DFT results

We ran PBE0-D3(BJ)//ωB97X-D3(BJ) on the gas-phase dissociative electron attachment e⁻ + C7F8 → C6F5⁻ + CF3 (parent molecule: octafluorotoluene) (remark: not checked against measurements) and found that its thermochemical threshold Eth(0 K) is 1.42 eV.

We ran r2SCAN+rVV10//rev-vdW-DF2 on H2* + O* → OH* + H* over Ru(0001) at an O precoverage of 11.8 per nm² (1.02 nm² cell) (remark: the same calculation in rev-vdW-DF2 missed its lab check on clean surfaces' barriers; a stray imaginary mode, so a lower structure may lie near) and found that its energy barrier measured from the isolated adsorbed reactants is 0.74 eV.

When V_O in amorphous Ga-Zn-O (Ga:Zn = 5:1 at. ratio) (174-atom sample no. 1) is calculated with DD-PBE0 + transition-state theory with r2SCAN prefactors (remark: a learned potential made the glass; not checked against measurements; corrected for the glass's own relaxation; a lower path may be missing), the log10 D_eff [cm²/s] (T = 100 °C, EF = CBM, trapping at q = 0) is -48.6, the log10 D_eff [cm²/s] (T = 200 °C, EF = CBM, trapping at q = 0) is -38.7, the log10 D_eff [cm²/s] (T = 300 °C, EF = CBM, trapping at q = 0) is -32.2 and the log10 D_eff [cm²/s] (T = 400 °C, EF = CBM, trapping at q = 0) is -27.7.

When an O atom (neighbours Zn at 1.89 Å (which has 4 O), Ga at 1.92 Å (4 O), Ga at 2.09 Å (6 O), In at 2.18 Å (6 O)) in InGaZnO4 (amorphous) (defect-free, quenched sample 6, 1 eV broadening, energy scale calibrated to ZnO's measured peak) is calculated with LAK with a full core hole on r2SCAN geometries (remark: not checked against measurements; a learned potential made the glass), the X-ray absorption cross-section σ at O K-edge peak 1 of 4 is 1.52 Mb, the O K-edge absorption cross section at the 2nd of 4 peaks is 0.81 Mb, the oxygen K-edge X-ray absorption cross section at peak 3 of 4 is 0.55 Mb and the photoabsorption cross-section σ at O K-edge peak 4 of 4 is 0.41 Mb.

When Au6 cluster on Ta(110) (lowest flat-lying form) is calculated with r2SCAN+rVV10, the d_min(Au-Au) in the cluster is 2.84 angstrom, the nearest-neighbor distance to a surface Ta atom is 2.68 angstrom, the overall charge state of the cluster from Bader charge analysis is -4.00 e, the ms of the cluster (Hirshfeld, net) is 0.0 Bohr magnetons and the cluster–substrate binding energy excluding the relaxation of the detached cluster (positive = bound) is 21.05 eV.

We ran r2SCAN-D4//ωB97X-D3(BJ) on the gas-phase ion-pair formation e⁻ + CF3CF=CH2 → CF3CFCH⁺ (rearranged) + H⁻ + e⁻ (parent molecule: 2,3,3,3-tetrafluoropropene) (remark: not checked against measurements) and found that its thermochemical threshold Eth(0 K) is 11.76 eV.

When anti-CdI2-type Ti2O in P-3m1 (r2SCAN structure) is calculated with PBEsol + Boltzmann transport with a constant relaxation time (remark: the same calculation in r2SCAN missed its lab check on Hall coefficients for a constant mean free path; a component's sign depends on the scattering that is assumed), the weak-field ordinary Hall coefficient at 295 K with the magnetic field along the a axis is -4.75 ×10⁻¹⁰ m³/C, the ordinary weak-field Hall coefficient at 295 K with the field along the c axis (negative for electron-like carriers) is -2.79 ×10⁻¹⁰ m³/C and the orientationally averaged weak-field ordinary Hall coefficient at 295 K is -4.10 ×10⁻¹⁰ m³/C.

We ran r2SCAN meta-GGA on an O atom (bonded to 4 In; 2.66 Å from the defect) at an O vacancy holding one H (charge -1; as H on metal; the missing O was bonded to 3 In; nearest metals In at 1.8 Å, In at 2.0 Å, In at 2.5 Å, Zn at 2.6 Å and In at 3.6 Å) in non-crystalline In–Ga–Zn oxide with [In]:[Ga]:[Zn] = 3:1:1 (remark: not checked against measurements; a learned potential made the glass; metals trap two of the electrons, and in HSE06 such forms are almost never as stable as charge +1; without the cell's charged background, about 0.2 eV higher per unit of positive charge; with the core hole its sign may differ) and found that its O 1s binding energy shift in the initial-state approximation, relative to the O mean in the pristine film is -0.02 eV and its ΔEB(O 1s, initial state) with respect to the same site in the defect-free cell is -0.11 eV.

We ran PBEsol on r2SCAN geometries on an interstitial boron atom at an extrinsic-type stacking fault lying in the (111) plane of Cu in Fm-3m (remark: not checked against measurements) and found that its defect–fault interaction energy at the energetically preferred fault site, negative if attractive is -0.092 eV.

We ran r2SCAN+rVV10 on tricarbonyl(trimethylenemethane)ruthenium adsorbed on a full inhibitor layer of aniline (bound by aniline → C6H6N* + ½ H2; 2.0 per nm²), less one molecule per cell, on Co(0001) (clean surface) (1.47 nm² cell) (remark: not checked against measurements) and found that its non-dissociative adsorption energy (negative if bound) is -0.57 eV.

We ran PBE0-D3(BJ)//ωB97X-D3(BJ) on the gas-phase dissociation dmbd → CH3C(CH2)CCH2 + CH3 (parent molecule: 2,3-dimethyl-1,3-butadiene) (remark: not checked against measurements) and found that its bond strength (BDE, 0 K) is 3.71 eV.

We ran PBE0-D3(BJ)//ωB97X-D3(BJ) on the gas-phase dissociative ionization e⁻ + Ta(NMe2)5 → Ta(NMe2)4 + NMe2⁺ + 2 e⁻ (remark: not checked against measurements; a ground state's spin is unsure; the ion is taken intact, though it has a lower isomer) and found that its thermochemical threshold Eth(0 K) is 11.40 eV.

When H at an interstitial site adjacent to O-site N in hafnon (HfO4Si) (charge +2, C1 symmetry, atom: the defect's N, with 1 H, 1 O, 1 Si and 1 Hf as neighbours) is calculated with r2SCAN meta-GGA, the largest wavenumber from the one-atom partial Hessian (rest of the lattice frozen) is 973 cm-1, the middle principal Einstein frequency of the atom with the rest of the lattice held fixed is 780 cm-1 and the lowest vibrational wavenumber from the single-atom partial Hessian (all other atoms frozen) is 629 cm-1.

When a surface O atom (bonded to O and 3 Zr; 2.4 Å below the adsorbate-free surface's top heavy atom) beside reacted XeF2 (split into Xe (on Zr) and 2 × F (on Zr)) on bare monoclinic ZrO2(-111) (coverage 0.75 per nm²) is calculated with HSE06 ΔSCF on r2SCAN+rVV10 geometries (remark: its lab check passed, but had no case like this; other products may be lower), the O 1s BE (vs. E_vac of the adsorbate-free surface, one-point calibration to experiment) is 537.17 eV and the O 1s binding energy shift relative to the substrate peak is 2.00 eV.

We ran GGA-PBEsol on w-AlN:Yb with Yb at 16.7% of cation sites (stress-free, one quasi-random Al40Yb8N48 cell) (remark: the same calculation in r2SCAN+rVV10 missed its lab check) and found that its in-plane optical dielectric constant (perpendicular to c) is 5.04 and its out-of-plane optical dielectric constant (parallel to c) is 5.25.

When the Zr-Al compound Zr2Al in I4/mcm (r2SCAN structure) is calculated with r2SCAN + Boltzmann transport with a constant mean free path (remark: this method missed its lab check; the bands' parts of the mean Hall coefficient nearly cancel, so unequal scattering could change even its sign), the weak-field ordinary Hall coefficient at 295 K with the magnetic field along the a axis is 0.619 ×10⁻¹⁰ m³/C, the ordinary weak-field Hall coefficient at 295 K with the field along the c axis (negative for electron-like carriers) is 3.09 ×10⁻¹⁰ m³/C and the orientationally averaged weak-field ordinary Hall coefficient at 295 K is 1.44 ×10⁻¹⁰ m³/C.